c-In2O3, Au_In, indium site of S6 point symmetry, defect with charge +2 e by hybrid DFT (HSE06) -> d_Au–O (6 nearest O) 2.01 Å, Au–O stretching force constant for the 6 nearest O neighbors 12.3 eV/Å²
ZnInGaO4 (R3m, No. 160), Au_In, ordered model, q = +2 by DFT (r2SCAN) -> d_Au–O (6 nearest O) 2.04 Å, Au–O stretching force constant for the 6 nearest O neighbors 11.3 eV/Å²